Computed values

| formula | space group | lab value | theory | remark | result |
|---|---|---|---|---|---|
| rhombohedral MgSc<sub>2</sub>HfO<sub>6</sub> | R-3 | - | PBEsol | - | Hill shear modulus 72.51 GPa; modulus of elasticity (Hill average) 181.8 GPa; C<sub>11</sub> 344.0 GPa; C<sub>12</sub> 118.9 GPa; C<sub>13</sub> 43.09 GPa |
| TaWCN | Pmn21 | - | MACE-MPA-0 (machine-learned potential) | doubtful: it relaxed to a cell whose proportions differ from the given one's by over 8% | Hill shear modulus 106.8 GPa; modulus of elasticity (Hill average) 278.6 GPa; isotropic Poisson ratio (VRH) 0.305; longitudinal wave speed c<sub>L</sub> in a polycrystal 4.961 km/s; transverse sound velocity v<sub>t</sub> of the polycrystalline aggregate 2.629 km/s; Θ<sub>D</sub> (elastic) 399.5 K |
| rhombohedral ScIn<sub>2</sub>AlN<sub>4</sub> | R3m | - | PET-MAD-S 1.6+D3(BJ) (machine-learned potential) | - | Hill shear modulus 128.1 GPa; modulus of elasticity (Hill average) 320.9 GPa; C<sub>11</sub> 404.5 GPa; C<sub>12</sub> 143.4 GPa; C<sub>13</sub> 101.1 GPa; C<sub>33</sub> 445.2 GPa |
| rhombohedral LuScO<sub>2</sub> | R-3m | - | PBEsol | - | Hill shear modulus 59.11 GPa; modulus of elasticity (Hill average) 154.2 GPa; C<sub>11</sub> 195.3 GPa; C<sub>12</sub> 70.89 GPa; C<sub>13</sub> 97.67 GPa; C<sub>33</sub> 294.1 GPa |
| trigonal In<sub>2</sub>Ga<sub>2</sub>As<sub>3</sub>Sb | P3m1 | - | PBEsol | - | Hill shear modulus 26.35 GPa; modulus of elasticity (Hill average) 68.12 GPa; C<sub>11</sub> 89.28 GPa; C<sub>12</sub> 40.01 GPa; C<sub>13</sub> 28.93 GPa; C<sub>33</sub> 120.5 GPa |
| monoclinic Na<sub>6</sub>H<sub>4</sub>IBr | C2/m | - | PBEsol | - | Hill shear modulus 10.46 GPa; modulus of elasticity (Hill average) 26.61 GPa; isotropic Poisson ratio (VRH) 0.272; longitudinal wave speed c<sub>L</sub> in a polycrystal 3.678 km/s; transverse sound velocity v<sub>t</sub> of the polycrystalline aggregate 2.060 km/s |
| orthorhombic ordered Ga<sub>0.2</sub>Al<sub>0.8</sub>N | Immm | - | PET-OMat-S (machine-learned potential) | - | Hill shear modulus 178.9 GPa; modulus of elasticity (Hill average) 435.9 GPa; isotropic Poisson ratio (VRH) 0.218; longitudinal wave speed c<sub>L</sub> in a polycrystal 10.24 km/s; transverse sound velocity v<sub>t</sub> of the polycrystalline aggregate 6.144 km/s; Θ<sub>D</sub> (elastic) 984.6 K |
| cubic LiCdIrH<sub>6</sub> | F-43m | - | PET-MAD-S 1.6 (machine-learned potential) | - | Hill shear modulus 27.37 GPa; modulus of elasticity (Hill average) 72.54 GPa; C<sub>11</sub> 110.1 GPa; C<sub>12</sub> 48.67 GPa; C<sub>44</sub> 25.34 GPa; isotropic Poisson ratio (VRH) 0.325 |
| orthorhombic BaSrMg<sub>4</sub>In<sub>2</sub>Ga<sub>2</sub> | Amm2 | - | PET-MAD-S 1.6 (machine-learned potential) | - | Hill shear modulus 22.15 GPa; modulus of elasticity (Hill average) 55.28 GPa; maximum zone-centre vibrational frequency of the computational cell 226.4 1/cm; mixing enthalpy with respect to I4mm BaMg<sub>2</sub>InGa and I4mm SrMg<sub>2</sub>InGa 4.554 meV atom⁻¹; isotropic Poisson ratio (VRH) 0.247; longitudinal wave speed c<sub>L</sub> in a polycrystal 3.941 km/s |
| tetragonal Ba<sub>4</sub>PbTeSe<sub>4</sub> | I4/m | - | PET-OMAD-S (machine-learned potential) | - | Hill shear modulus 19.59 GPa; modulus of elasticity (Hill average) 50.14 GPa; C<sub>11</sub> 78.43 GPa; C<sub>12</sub> 21.75 GPa; C<sub>13</sub> 11.98 GPa; C<sub>33</sub> 92.92 GPa |
| InAl5Sb6 | R3 | - | r2SCAN | - | Hill shear modulus 29.96 GPa; modulus of elasticity (Hill average) 75.75 GPa; C<sub>11</sub> 97.44 GPa; C<sub>12</sub> 36.24 GPa; C<sub>13</sub> 25.20 GPa |
| orthorhombic In<sub>3</sub>Ga<sub>2</sub>AlSb<sub>6</sub> | Pmm2 | - | PBEsol | - | Hill shear modulus 22.93 GPa; modulus of elasticity (Hill average) 58.86 GPa; isotropic Poisson ratio (VRH) 0.283; estimated Vickers hardness (empirical correlation) 3.463 GPa; longitudinal wave speed c<sub>L</sub> in a polycrystal 3.740 km/s; transverse sound velocity v<sub>t</sub> of the polycrystalline aggregate 2.057 km/s |
| orthorhombic WN (tungsten mononitride) | Pnma | WN (phase not stated): Young's modulus = 390 GPa (single crystal) | PET-OMAD-S (machine-learned potential) | - | Hill shear modulus 185.2 GPa; modulus of elasticity (Hill average) 473.0 GPa; energy per atom referenced to the WC-type structure -98.35 meV atom⁻¹; isotropic Poisson ratio (VRH) 0.277; longitudinal wave speed c<sub>L</sub> in a polycrystal 6.062 km/s; transverse sound velocity v<sub>t</sub> of the polycrystalline aggregate 3.365 km/s |
| Ti2CuAl9 | P-3m1 | - | EAM (force field) | - | Hill shear modulus 29.10 GPa; modulus of elasticity (Hill average) 76.79 GPa; C<sub>11</sub> 113.6 GPa; C<sub>12</sub> 51.26 GPa; C<sub>13</sub> 46.68 GPa; C<sub>33</sub> 120.7 GPa |
| tetragonal YScIn<sub>2</sub>N<sub>4</sub> | I4/mmm | - | PBEsol | - | Hill shear modulus 113.3 GPa; modulus of elasticity (Hill average) 280.6 GPa; C<sub>11</sub> 314.6 GPa; C<sub>12</sub> 105.6 GPa; C<sub>13</sub> 114.7 GPa; C<sub>33</sub> 311.6 GPa |
| orthorhombic ordered SnS<sub>0.6</sub>Se<sub>0.4</sub> | Immm | - | PBEsol | - | Hill shear modulus 31.89 GPa; modulus of elasticity (Hill average) 80.98 GPa; isotropic Poisson ratio (VRH) 0.270; longitudinal wave speed c<sub>L</sub> in a polycrystal 4.216 km/s; transverse sound velocity v<sub>t</sub> of the polycrystalline aggregate 2.367 km/s; Θ<sub>D</sub> (elastic) 269.2 K |